compound, space group, system, theory, remark, result
Ga2AlAsSb2, Imm2, "(100) surface, 6.4 Å film", PBEsol+D3(BJ), doubtful: it includes the strain energy of another functional's geometry, specific surface energy 0.90 J m⁻²
cubic ScN, -, "(001) surface plane, 6.8 Å thick", GGA-PBE, -, ionization energy 3.50 eV